Simulation summary

## Pt$_6$Ca$_3$B$_2$Si in C2/m, no. 12, neutral native B interstitial, 36-atom cell, chemical potentials of the pure elements
N12 results
remark: doubtful: it includes the strain energy of another functional's geometry
defect formation enthalpy ΔH$_f$: 1.90 eV

## In$_7$P$_2$Sb$_5$ in P1, no. 1, neutral P vacancy (site 1 of 2), 28-atom cell, chemical potentials of the pure elements
r2SCAN+D3(BJ)-ATM results
defect formation enthalpy ΔH$_f$: 2.46 eV

## Co$_2$Fe$_5$Mn in I4/mmm, no. 139, neutral B at an interstitial site, 32-atom cell, chemical potentials of the pure elements
BEEF-vdW results
remark: doubtful: it includes the strain energy of another functional's geometry
defect formation enthalpy ΔH$_f$: 1.00 eV

## In4As3Sb in P1, neutral In vacancy (site 5 of 5), 32-atom cell, from the pure elements
r2SCAN results
remark: doubtful
defect formation enthalpy ΔH$_f$: 3.80 eV

## WTi2VC4 in R-3m, neutral V-on-W antisite, 32-atom cell, from the pure elements
LDA results
remark: doubtful: it includes the strain energy of another functional's geometry
defect formation enthalpy ΔH$_f$: -0.88 eV

## RhBa$_6$Sb$_2$ in P31m, no. 157, neutral H at an interstitial site, 27-atom cell, chemical potentials of the pure elements
MACE-MPA-0 (machine-learned potential) results
defect formation enthalpy ΔH$_f$: -0.81 eV

## CuRh$_4$Sr$_2$Sb$_3$ in P$\bar{4}$m2, no. 115, neutral Kr at an interstitial site, 30-atom cell, chemical potentials of the pure elements
HSE06 results
remark: doubtful: it includes the strain energy of another functional's geometry
defect formation enthalpy ΔH$_f$: 5.56 eV

## Zn$_4$CdMgTe$_6$ in Pmm2, no. 25, neutral Te vacancy (site 5 of 6), 24-atom cell, chemical potentials of the pure elements
WC results
remark: doubtful: it includes the strain energy of another functional's geometry
defect formation enthalpy ΔH$_f$: 3.23 eV

## Li2MnTeO6 in C2, neutral O vacancy (site 3 of 3), 30-atom cell, from the pure elements
r2SCAN results
defect formation enthalpy ΔH$_f$: 2.49 eV

## Sr2Au3Zn4Al in P-4m2, neutral Sr vacancy, 30-atom cell, from the pure elements
r2SCAN results
defect formation enthalpy ΔH$_f$: 3.01 eV

## Sn$_4$TaSe$_{10}$ in P$\bar{3}$m1, no. 164, neutral Sn vacancy (site 2 of 2), 45-atom cell, chemical potentials of the pure elements
HSE06+D3(BJ) results
remark: doubtful: it includes the strain energy of another functional's geometry
defect formation enthalpy ΔH$_f$: 2.59 eV

## Ti$_2$FeO$_5$ in P$\bar{1}$, no. 2, neutral O vacancy (next to 1 Fe and 3 Ti), 32-atom cell, chemical potentials of the pure elements
PBEsol results
remark: doubtful
defect formation enthalpy ΔH$_f$: 4.81 eV

## ordered ScSe$_{0.25}$S$_{0.75}$ in P6$_3$/mmc, no. 194, neutral Sc vacancy (next to 3 S and 3 Se), 48-atom cell, chemical potentials of the pure elements
SevenNet-l3i5 (machine-learned potential) results
defect formation enthalpy ΔH$_f$: 0.83 eV

## NiCrMg$_6$O$_8$ in P4/mmm, no. 123, neutral O vacancy (next to 4 Mg and 2 Ni), 32-atom cell, chemical potentials of the pure elements
PBEsol results
defect formation enthalpy ΔH$_f$: 4.81 eV

## RhNb$_{14}$Ta in P4/mmm, no. 123, neutral Nb vacancy (site 4 of 5), 32-atom cell, chemical potentials of the pure elements
r2SCAN+SOC results
remark: doubtful: it includes the strain energy of another functional's geometry
defect formation enthalpy ΔH$_f$: 2.24 eV

## Sn$_3$Pd$_{12}$W in P4/mmm, no. 123, neutral Pd vacancy (site 3 of 5), 32-atom cell, chemical potentials of the pure elements
AM05 results
remark: doubtful: it includes the strain energy of another functional's geometry
defect formation enthalpy ΔH$_f$: 1.56 eV